DFT results

Crystal; Symmetry; System; Functional; Quadrupole coupling eQVzz/h of ¹⁷O [MHz]; Net spin on the atom (in its Voronoi cell) [electrons]
monoclinic HfO2; -; Sn at the Hf position paired with Ti at the Hf position, charge +1, spin 1/2, about C1 symmetry, nucleus: O with 3 Hf at 2.03 to 2.15 Å, 2.72 Å from the atom with the most spin; r2SCAN on HSE06 geometries; 0.95; 0.056
alpha-Al2O3; R-3c; Ca on Al's site next to Zr on Al's site, charge +2, spin 1, about C1 symmetry, nucleus: O with 3 Al at 1.86 to 1.93 Å, 1 Ca at 2.14 Å and 1 O at 2.14 Å, 2.14 Å from the atom with the most spin; r2SCAN on HSE06 geometries; -5.62; 0.388